DFT results

Compound	Symmetry	System	Functional	Result
Ga2GeSe	I-42d, #122	temperature: 300, mass of: Ga, mass: 300.0	Boltzmann equation in r2SCAN, with Ga's mass set to 300	share of the lattice thermal conductivity that is tunnelling between modes at 300 K by the Boltzmann equation in r2SCAN, with one element's mass changed 1.05 %; share of the heat-carrying phonons' scattering that is by four-phonon collisions at 300 K by the Boltzmann equation in r2SCAN, with one element's mass changed 17.1 %; free path beyond which half of the heat is carried at 300 K by the Boltzmann equation in r2SCAN, with one element's mass changed 178.1 nm; lattice thermal conductivity along a at 300 K by the Boltzmann equation in r2SCAN, with one element's mass changed 7.64 W/(m K); lattice thermal conductivity along b at 300 K by the Boltzmann equation in r2SCAN, with one element's mass changed 7.64 W/(m K); lattice thermal conductivity along c at 300 K by the Boltzmann equation in r2SCAN, with one element's mass changed 7.19 W/(m K)
Mn7Pt9	I4/mmm	(100) surface	r2SCAN	surface energy 2.07 J/m2
LiSr3Al	Cmcm, #63	-	r2SCAN+rVV10, from the optical spectrum	plasma energy of the free electrons 2.40 eV
Sc2GeTe	R-3m, #166	-	r2SCAN	shear modulus 45 GPa; Young's modulus 113 GPa
beta-iron(II) molybdate	C2/m, #12	-	r2SCAN+U with independent particles and r2SCAN+U's gap, at long wavelengths	long-wave birefringence by independent particles 0.021; long-wave refractive index by independent particles 2.21
Ra2Y2O5	Pbam, #55	-	r2SCAN	theoretical least direct gap 3.48 eV
Rh5Ge3	Pbam	-	r2SCAN	magnetic moment 0.00 μB/atom
potassium metatitanate	Cmcm, #63	-	r2SCAN with the gap of HSE06, with independent particles	film's extinction coefficient k at 633 nm 0.00; film's refractive index n at 633 nm 1.81